{"formula": "Se1 Te1 W1", "case": "2D form, two layers, turned 180°, Se over a hollow", "xc": "HSE", "remark": "doubtful", "E_vac − E_VBM [eV]": 4.3}
{"formula": "BiSbSeTe2", "case": "sheet, two layers, turned 180°, Te over Sb", "xc": "r²SCAN+rVV10", "remark": "doubtful", "E_vac − E_VBM [eV]": 5.0}
{"formula": "MoS2 (molybdenum disulfide)", "case": "2D form, two layers, turned 180°, S over a hollow", "xc": "PBE+D3(BJ)", "E_vac − E_VBM [eV]": 5.4}
{"formula": "S1 Se1 W1", "case": "2D form, two layers, turned 180°, S over Se", "xc": "LDA", "remark": "doubtful", "E_vac − E_VBM [eV]": 4.7}